Computed values

formula & symmetry & case & theory & remark & result \\
\hline
Cu3Ti-type Cu$_{3}$Sn & - & [010], [100] shear strain component = +4.5% & r2SCAN & - & density of states N(E) averaged over approximately E$_{F}$ ± 0.2 eV 0.256 states/eV per atom; energy difference ΔE with respect to the unstrained lattice 5.692 meV atom⁻¹; τ$_{shear}$ 2.782 GPa \\
Ti2Br5I & Amm2 & - & rVV10 & - & bulk elastic modulus 17 GPa \\
CeNi & Pm$\bar{3}$m, No. 221 & - & optB86b-vdW & - & density of states N(E) averaged over approximately E$_{F}$ ± 0.2 eV 2.810 states/eV per atom; Fermi velocity averaged over the Fermi surface 1.697 10⁵ m/s; ΔE (vs. Cmcm phase) 78.09 meV atom⁻¹ \\
Al$_{2}$GaInP$_{3}$Sb & Ima2, No. 46 & - & PBEsol & - & harmonic average of the effective mass of holes over crystal directions 0.215 m_e; ΔE relative to the Pm configuration -5.217 meV atom⁻¹ \\
L12 Pt$_{3}$Sn & Pm$\bar{3}$m, No. 221 & +2% [111] uniaxial strain, lateral dimensions fixed & HSE12s & - & calculated band gap 0.00 eV \\
C$_{12}$H$_{14}$N$_{4}$O$_{6}$Zn & P$\bar{1}$, No. 2 & pressurized to 2 GPa & r2SCAN+D3(BJ) & doubtful & harmonic average of the effective mass of holes over crystal directions 2.400 m_e \\
Po$_{2}$SSeZn$_{4}$ & I$\bar{4}$2m, No. 121 & - & PBEsol & doubtful: the gap is so narrow that the bands may be crossed or inverted & calculated band gap 0.06 eV \\
B$_{2}$MnO$_{6}$Sr & R$\bar{3}$, No. 148 & up-up-down spin configuration & vdW-DF2 & - & net magnetic moment μ 0.10 μB/atom \\